Calculated properties

DFT-r2SCAN predicts that tetragonal AgGa2LaZn [I-4m2, #119] has a principal EFG component V_zz at the Zn site of -2.10 ×10²¹ V/m², an EFG asymmetry (Zn) of 0.00, a Zn quadrupolar coupling constant C_Q (absolute value) of 6.19 MHz, a highest nuclear quadrupole resonance frequency of zinc of 1.86 MHz, a principal EFG component V_zz at the Ga site of 2.02 ×10²¹ V/m² and an EFG asymmetry (Ga) of 0.10.

DFT-r2SCAN gives orthorhombic As2Pd3Ru [Ibam, #72] an unscreened Drude plasma energy of 2.35 eV, a smallest eigenvalue of the unscreened plasma frequency tensor of 2.16 eV, a position of the lowest plasmon resonance of 17.08 eV, an opaque-surface solar absorptance α_sol of 46 %, a fraction of daylight transmitted by a 10-nm-thick film of 23 % and a width of the photon-energy range with hyperbolic dispersion of 0.00 eV.